Calculated properties

Crystal	Space group	System	Functional	Remark	³³S Fermi contact hyperfine coupling [MHz]	Uniaxial hyperfine constant (A∥ − a)/2 of sulfur-33 [MHz]
ZnO	-	S_O-Li_Zn associate, charge 0, spin 1/2, about Cs symmetry, nucleus: S with 3 Zn at 2.28 to 2.30 Å and 1 Li at 2.43 Å, part of the defect and with the most spin	r2SCAN on HSE06 geometries	this charge is never the stable one; the isotropic part lacks core polarization	30.9	37.7
AlN	-	S_N-Ca_Al associate, charge +1, spin 1/2, about Cs symmetry, nucleus: S with 3 Al at 2.18 to 2.19 Å and 1 Ca at 2.47 Å, part of the defect, 3.52 Å from the atom with the most spin	PBEsol on HSE06 geometries	the isotropic part lacks core polarization	-0.71	0.35
α-quartz SiO2	P3221	B on Si's site next to S on O's site, charge 0, spin 1/2, about C1 symmetry, nucleus: S with 1 Si at 2.09 Å, part of the defect and with the most spin	DD-PBE0 on HSE06 geometries	the isotropic part lacks core polarization	15.5	84.4
4H-SiC	-	S_C-S_C associate, 4H polytype, charge +1, spin 1/2, on the hexagonal site of C and the quasi-cubic site of C, about Cs symmetry, nucleus: S with 4 Si at 2.12 to 2.29 Å, part of the defect, 2.29 Å from the atom with the most spin	HSE06 hybrid DFT	the isotropic part lacks core polarization	46.8	0.99